formula, space group, case, theory, remark, quadrupole coupling eQVzz/h of ¹⁷O [MHz], net spin on the atom (in its Voronoi cell) [electrons]
ordered Hf0.5Zr0.5O2, "Pc, monoclinic", "defect pair of gallium at the hafnium position and aluminum at the zirconium position, polar orthorhombic phase, Hf and Zr in alternate (001) planes, charge -1, spin 1/2, about C1 symmetry, nucleus: O with 1 Al at 1.98 Å, 1 Zr at 2.02 Å and 1 Hf at 2.10 Å, 2.52 Å from the atom with the most spin", r²SCAN on HSE06 geometries, this charge is never the stable one, -1.39, 0.074
monoclinic ZrO2, P21/c, "N on O's site next to Si on Zr's site, charge 0, spin 1/2, on the O site with 4 Zr at a mean 2.21 Å, about C1 symmetry, nucleus: O with 3 Zr at 2.05 to 2.15 Å, 3.24 Å from the atom with the most spin", r²SCAN on HSE06 geometries, this charge is never the stable one, -0.57, 0.012
monoclinic hafnium(IV) oxide, -, "defect pair of niobium at the hafnium position and carbon at the oxygen position, charge 0, spin 1/2, on the O site with 4 Hf at a mean 2.20 Å, about C1 symmetry, nucleus: O with 3 Hf at 2.14 to 2.24 Å and 1 Nb at 2.23 Å, 2.53 Å from the atom with the most spin", r²SCAN on HSE06 geometries, this charge is never the stable one, -1.54, 0.068